Calculated properties

According to r2SCAN meta-GGA, Cu$_{3}$Ir$_{4}$ in R3 (remark: without LO-TO splitting) has a highest phonon wavenumber at q = 0 (without LO–TO splitting) of 220 cm⁻¹.

According to DFT (PBEsol), Al$_{4}$PAs$_{2}$Sb in R3m (+1% [0001] uniaxial strain) (remark: without LO-TO splitting) has a highest phonon wavenumber at q = 0 (without LO–TO splitting) of 417 cm⁻¹.